Calculated properties

## PbPd6MgB (space group F-43m, #216)
a learned potential, quasi-harmonic to first order, on a structure that the potential relaxed and DFT didn't results
mean linear thermal expansion at 300 K by a learned potential: 11.6 10⁻⁶/K
mean linear thermal expansion from 300 to 1000 K by a learned potential: 12.2 10⁻⁶/K
mean Grüneisen parameter at 300 K by a learned potential: 2.14
thermal pressure coefficient at 300 K by a learned potential: 5.48 MPa/K
thermal expansion along a at 300 K by a learned potential: 11.6 10⁻⁶/K
thermal expansion along b at 300 K by a learned potential: 11.6 10⁻⁶/K

## LiNaTe (space group P4/nmm, #129)
a learned potential, quasi-harmonic to first order, on a structure that the potential relaxed and DFT didn't results
mean linear thermal expansion at 300 K by a learned potential: 33.1 10⁻⁶/K
mean Grüneisen parameter at 300 K by a learned potential: 1.64
thermal pressure coefficient at 300 K by a learned potential: 2.57 MPa/K
thermal expansion along a at 300 K by a learned potential: 34.0 10⁻⁶/K
thermal expansion along b at 300 K by a learned potential: 34.0 10⁻⁶/K
thermal expansion along c at 300 K by a learned potential: 31.4 10⁻⁶/K

## Ga2Pd8LaLi6 (space group I4/mmm, #139)
a learned potential, quasi-harmonic to first order, on a structure that the potential relaxed and DFT didn't results
mean linear thermal expansion at 300 K by a learned potential: 18.3 10⁻⁶/K
mean Grüneisen parameter at 300 K by a learned potential: 1.88
thermal pressure coefficient at 300 K by a learned potential: 4.70 MPa/K
thermal expansion along a at 300 K by a learned potential: 22.0 10⁻⁶/K
thermal expansion along b at 300 K by a learned potential: 22.0 10⁻⁶/K
thermal expansion along c at 300 K by a learned potential: 11.0 10⁻⁶/K

## PdRhLuGe2 (space group I-4m2, #119)
a learned potential, quasi-harmonic to first order, on a structure that the potential relaxed and DFT didn't results
mean linear thermal expansion at 300 K by a learned potential: 12.4 10⁻⁶/K
mean Grüneisen parameter at 300 K by a learned potential: 2.20
thermal pressure coefficient at 300 K by a learned potential: 5.06 MPa/K
thermal expansion along a at 300 K by a learned potential: 20.5 10⁻⁶/K
thermal expansion along b at 300 K by a learned potential: 20.5 10⁻⁶/K
thermal expansion along c at 300 K by a learned potential: -3.6 10⁻⁶/K

## Au17Ba2 (space group R-3m, #166)
a learned potential, quasi-harmonic to first order, on a structure that the potential relaxed and DFT didn't results
mean linear thermal expansion at 300 K by a learned potential: 14.4 10⁻⁶/K
mean linear thermal expansion from 300 to 1000 K by a learned potential: 14.6 10⁻⁶/K
mean Grüneisen parameter at 300 K by a learned potential: 2.61
thermal pressure coefficient at 300 K by a learned potential: 5.41 MPa/K
thermal expansion along a at 300 K by a learned potential: 14.2 10⁻⁶/K
thermal expansion along b at 300 K by a learned potential: 14.2 10⁻⁶/K

## Co2LaB2 (space group P21/c, #14)
a learned potential, quasi-harmonic to first order, on a structure that the potential relaxed and DFT didn't results
mean linear thermal expansion at 300 K by a learned potential: 7.5 10⁻⁶/K
mean linear thermal expansion from 300 to 1000 K by a learned potential: 8.8 10⁻⁶/K
mean Grüneisen parameter at 300 K by a learned potential: 1.34
thermal pressure coefficient at 300 K by a learned potential: 3.47 MPa/K

## Zr5Si3N (space group P63/mcm, #193)
a learned potential, quasi-harmonic to first order, on a structure that the potential relaxed and DFT didn't results
mean linear thermal expansion at 300 K by a learned potential: 7.4 10⁻⁶/K
mean linear thermal expansion from 300 to 1000 K by a learned potential: 8.1 10⁻⁶/K
mean Grüneisen parameter at 300 K by a learned potential: 1.63
thermal pressure coefficient at 300 K by a learned potential: 3.54 MPa/K
thermal expansion along a at 300 K by a learned potential: 4.3 10⁻⁶/K
thermal expansion along b at 300 K by a learned potential: 4.3 10⁻⁶/K

## Al11Mo (space group P-31m, #162)
a learned potential, quasi-harmonic to first order, on a structure that the potential relaxed and DFT didn't results
mean linear thermal expansion at 300 K by a learned potential: 17.2 10⁻⁶/K
mean Grüneisen parameter at 300 K by a learned potential: 2.07
thermal pressure coefficient at 300 K by a learned potential: 4.89 MPa/K
thermal expansion along a at 300 K by a learned potential: 16.1 10⁻⁶/K
thermal expansion along b at 300 K by a learned potential: 16.1 10⁻⁶/K
thermal expansion along c at 300 K by a learned potential: 19.3 10⁻⁶/K